Computed values

Q: What does BEEF-vdW give for Ca2Fe3LaO9 (space group #164)?
A: The ΔE_f is -2.2 eV atom⁻¹.

Q: What does GLLB-SC give for a sheet of SrMg2I6 (space group C2/m) (2 layers)?
A: The calculated E_gap is 6.2 eV.

Task: estimate the rev-vdW-DF2 result for a nanosheet of Cl6Cu2Mo (space group #148) (N = 2 layers).
Answer: DOS within ~0.2 eV of E_F 0.503 states/eV per atom, spin polarization near the Fermi level 99.98 % and largest on-site spin moment 1.760 Bohr magnetons

Q: What does BEEF-vdW give for a (010) slab of Al5Ti (space group #65) (12.5 Å thin film)?
A: The work function φ is 4.5 eV.

Q: What does HSEsol give for a (010) slab of GaLa3Si (space group #11) (9.7 Å thin film)?
A: The work function φ is 3.2 eV.

Task: estimate the r2SCAN+rVV10 result for a neutral Sc-on-Co antisite in Sc3Co2Pd (space group P4/mmm) (24-atom cell).
Answer: DOS within ~0.4 eV of E_F 0.448 states/eV per atom, spin polarization near the Fermi level 27.77 %, net spin magnetic moment per cell 3.482 Bohr magnetons and largest on-site spin moment 1.267 Bohr magnetons

Q: What does r2SCAN give for a (11-20) slab of AlNTaTi (space group #187) (6.0 Å thin film)?
A: The DOS within ~0.2 eV of E_F is 0.562 states/eV per atom.

Q: What does HSE06 give for Cr(Mg) (6-fold site) in Mg3Nb6O11 (space group #164) (substitution level 1/6) (remark: doubtful)?
A: The net spin magnetic moment per cell is 2.001 Bohr magnetons.

Task: estimate the HISS result for a (110) slab of AlN5Sc2Y2 (space group #12) (12.1 Å thin film).
Answer: conduction band minimum below the vacuum level 1.9 eV

Q: What does r2SCAN give for MnNi5P (space group #123)?
A: The lattice parameter a is 3.567 Å and the lattice parameter c is 6.247 Å.

Q: What does PET-OMat-S (machine-learned potential) give for the (100) surface of CeNi2Ge2 (space group I4/mmm) (6.1 Å film)?
A: The surface energy σ is 1.3 J/m².

Q: What does r2SCAN give for Au4Mg3Sn (space group #229)?
A: The DOS within ~0.4 eV of E_F is 0.268 states/eV per atom.

Task: estimate the PBEsol result for a (101) slab of Co4Hf5Pd (space group #123) (9.2 Å thin film).
Answer: work function φ 4.1 eV

Q: What does PBEsol give for a (001) slab of BiPtSb (space group #198) (6.6 Å thin film) (remark: doubtful: the gap is so narrow that the bands may be crossed or inverted)?
A: The calculated direct band gap is 0.213 eV.

Task: estimate the HSE06 result for Hf(Ti) (7-fold site) in Se4Ti5 (space group #87) (substitution level 1/15).
Answer: energy of substitution 0.3 eV

Q: What does PBEsol give for GaIr3Zn2 (space group #65)?
A: The volume per atom is 14 Å³/atom.

Task: estimate the WC result for CaAl2Se4 (space group I422).
Answer: electron effective mass 0.21 m_0

Task: estimate the PBEsol result for HfMoO16Zr6 (space group #23) (remark: doubtful: two programs disagree under PBEsol).
Answer: largest on-site spin moment 1.544 Bohr magnetons

Task: estimate the PBEsol result for AuBa2Cu (space group #38).
Answer: DOS within ~0.2 eV of E_F 0.724 states/eV per atom, average Fermi velocity 4.233 10⁵ m/s, isotropic shear modulus μ (Hill approximation) 12.63 GPa, E_VRH 32.72 GPa, isotropic Poisson ratio (VRH) 0.296 and polycrystalline longitudinal elastic wave velocity v_l 2.479 km/s

Q: What does LDA give for a (100) slab of BrK3O (space group #127) (14.5 Å thin film) (remark: doubtful: it includes the strain energy of another functional's geometry)?
A: The surface energy σ is 0.3 J/m².

Task: estimate the LAK result for Bi(Mg) in AlB2-type B2Mg (space group #191) (substitution level 1/8).
Answer: DOS within ~0.4 eV of E_F 0.196 states/eV per atom

Q: What does HISS give for a (100) slab of CuLa3 (space group #44) (3.6 Å thin film) (remark: doubtful: it includes the strain energy of another functional's geometry)?
A: The surface energy σ is 0.9 J/m².

Q: What does r2SCAN+rVV10 give for Sc(Hf) in B4HfTa (space group #191) (substitution level 1/4)?
A: The energy of substitution is -0.5 eV.

Task: estimate the SevenNet-l3i5 (machine-learned potential) result for Ta5Ga2C3 (space group R-3m).
Answer: elastic stiffness constant C44 87.90 GPa and isotropic Poisson ratio (VRH) 0.332

Task: estimate the PET-OMat-S (machine-learned potential) result for P(S) (site 3 of 3) in AlLa3MgS7 (space group #173) (substitution level 1/14).
Answer: energy of substitution 2.7 eV

Task: estimate the HSE12s result for a film with its surfaces parallel to the (001) planes of InPd (roughly 10 Å in thickness, outermost In sites occupied by Cd).
Answer: calculated E_gap 0.0 eV

Task: estimate the PBEsol result for Cl2OPt2 (space group #141).
Answer: electron effective mass 1.82 m_0

Q: What does BLYP give for W(Ti) (site 1 of 3) in As2C2HfTi3 (space group #156) (substitution level 1/12)?
A: The DOS within ~0.4 eV of E_F is 0.520 states/eV per atom.

Task: estimate the PBEsol result for a (11-20) slab of Co3Ni2Pd (space group #156) (6.3 Å thin film).
Answer: DOS within ~0.2 eV of E_F 1.197 states/eV per atom, spin polarization near the Fermi level -72.38 % and largest on-site spin moment 1.984 Bohr magnetons

Q: What does r2SCAN+D3(BJ) give for InGaSeTe (space group P63mc)?
A: The volume per atom is 30 Å³/atom.

Q: What does MACE-MPA-0 (machine-learned potential) give for GaPt4Sn (space group #123)?
A: The elastic stiffness constant C44 is 40.81 GPa and the isotropic Poisson ratio (VRH) is 0.390.

Q: What does TM give for AgAuIn5Ni5 (space group #8)?
A: The DOS within ~0.4 eV of E_F is 0.503 states/eV per atom.